Computed values

1. HfSnS4 (space group No. 65), -0.8% biaxial strain in the (001) plane: PBE density of states within about 0.2 eV of the Fermi level 0.113 states/eV per atom, energy relative to the unstrained cell 1.116 meV/atom, mean in-plane stress, positive in tension -0.902 GPa
2. Cd3STe2 (space group No. 8): HSE06@PBE calculated smallest direct gap 0.960 eV
3. Ag2MnSiO4 (space group P-3m1): PBE+D3(BJ) energy of formation -1.43 eV/atom
4. LaN (space group No. 225), on the lattice of LaO: PET-MAD-S 1.6 (machine-learned potential) longitudinal speed of sound in a polycrystal 6.101 km/s, transverse speed of sound in a polycrystal 3.356 km/s, elastic Debye temperature 432.5 K; vs measured: unstrained LaN (Fm-3m): Debye temperature 300 K (calorimetric)
5. InGaAlN3 (space group No. 156), +2.25% biaxial strain in the (0001) plane: PBE calculated smallest direct gap 0.692 eV
6. NbS2 (space group No. 164), on the lattice of PtS2: PBE+D3(BJ) mean distance to the nearest neighbour 2.467 Å, mean distance from the Nb site to its 6 nearest neighbours 2.467 Å
7. In2GeSiO7 (space group No. 8), -1% biaxial strain in the (010) plane: HSE06@PBE calculated band gap 4.29 eV
8. tetragonal BaTiO3 (space group P4mm), at 7.5 GPa: PBE lattice constant a 3.966 Å, lattice constant c 4.027 Å, density 6.113 g/cm³, mean distance to the nearest neighbour 2.096 Å, shortest distance from Ba to its first shell of neighbours 2.785 Å, longest distance from Ba to its first shell of neighbours 2.868 Å; vs measured: BaTiO3 (P4mm) at ambient pressure: density 6 g/cm³ (300 K); BaTiO3 (tetragonal perovskite, P4mm) at ambient pressure: a = 3.99, c = 4.03 Å